Computed values

At the r2SCAN meta-GGA level, the (100) surface of BeZnS2 (Pna21) (6.2 Å film) shows a surface energy of 0.53 J/m². At the MACE-MPA-0 (machine-learned potential) level, a neutral vacancy on the Zn sublattice (site 2 of 2) in MgCdZn6O8 (P3m1, No. 156) (relative to the pure elements, supercell of 32 atoms) shows a formation energy of 4.64 eV. At the r2SCAN meta-GGA level, a Pd substitutional on Co in Fe2Co (P-6m2, No. 187) (1 of 18 replaced) (remark: doubtful: the cells may be in different spin or electronic states, so their differences needn't come from the stated change) shows a substitution energy of -25.40 eV. At the MS2 level, Sb4SiSe8 (F-43m, No. 216) shows an onset of strong absorption (10 per μm) of 1.610 eV, a reflectance at 589 nm of 41.67 %, a refractive index at 589 nm of 4.454, an extinction coefficient at 589 nm of 0.891, a refractive index at 193 nm of 1.179 and an extinction coefficient at 193 nm of 1.820. According to DFT (PBEsol), a neutral native Ru interstitial in BaRu2Ge2 (Fddd, No. 70) (relative to the pure elements, supercell of 30 atoms) has a formation energy of 2.38 eV. According to DFT (PBEsol), a Cd substitutional on In (site 1 of 7) in In7As2Sb5 (P1, No. 1) (1 of 14 replaced) has a theoretical gap between filled and empty levels of 0.000 eV. At the rev-vdW-DF2 level, a neutral vacancy on the Sn sublattice in Pt9InSn2 (P4/mmm, No. 123) (24-atom supercell) shows a density of states within about 0.4 eV of the Fermi level of 0.660 states/eV per atom. At the r2SCAN meta-GGA level, SiGe (100) (C2, No. 5) (H-passivated thin film, t = 3.5 Å) shows an electron affinity of 2.50 eV. According to HSE06 hybrid DFT, SrCa3Au2P2 (Cm, No. 8) has a mean distance from Sr to its 6 nearest neighbours of 3.142 Å and a mean distance from Ca to its 6 nearest neighbours of 3.059 Å. According to MACE-MPA-0+D3(BJ) (machine-learned potential), NaLiScSbS4 (P2/m) has a volume of 19.5 Å³ per atom. According to r2SCAN meta-GGA, Ag9Cu (100) (C2/m, No. 12) (9.9 Å thick film) (remark: doubtful) has a work function of 4.19 eV. At the MS-B86bl level, Hf4C3 (R-3m) (remark: doubtful: it includes the strain energy of another functional's geometry) shows a formation energy of -0.89 eV per atom.